First-principles data

At the HSE06 level, the Al–O complex (Al$_{\mathrm{Si}}$–O$_{\mathrm{C}}$) in 4H-carborundum (charge-state-specific ground-state geometry) (remark: not checked against measurements) shows a change in formation energy at a hydrostatic volume change of -1.5% (charge +1, Fermi level at the valence band top) of 23 meV, a change in formation energy at a hydrostatic volume change of +1.5% (charge +1, Fermi level at the valence band top) of -24 meV, a change in formation energy at -2% biaxial strain in the (001) plane (charge +1, Fermi level at the valence band top) of 138 meV, a change in formation energy at +2% biaxial strain in the (001) plane (charge +1, Fermi level at the valence band top) of -11 meV, a change in formation energy at -1% strain under uniaxial stress along [100] in the most favourable orientation (charge +1, Fermi level at the valence band top) of 79 meV and a change in formation energy at +1% strain under uniaxial stress along [100] in the most favourable orientation (charge +1, Fermi level at the valence band top) of 17 meV. At the HSE06 level, the Zr–Zr complex (Zr$_{\mathrm{Si}}$–Zr$_{\mathrm{Si}}$) in low quartz (silicon(IV) oxide) (charge-state-specific ground-state geometry) (remark: the supercell may bias an open shell's anisotropy; depends on the cell's size; not checked against measurements) shows a change in formation energy at a hydrostatic volume change of -1.5% (charge +1, Fermi level at the valence band top) of 62 meV, a change in formation energy at a hydrostatic volume change of +1.5% (charge +1, Fermi level at the valence band top) of -51 meV, a change in formation energy at -2% biaxial strain in the (001) plane (charge +1, Fermi level at the valence band top) of 177 meV, a change in formation energy at +2% biaxial strain in the (001) plane (charge +1, Fermi level at the valence band top) of -130 meV, a change in formation energy at -1% strain under uniaxial stress along [100] in the most favourable orientation (charge +1, Fermi level at the valence band top) of 4 meV and a change in formation energy at +1% strain under uniaxial stress along [100] in the most favourable orientation (charge +1, Fermi level at the valence band top) of -57 meV.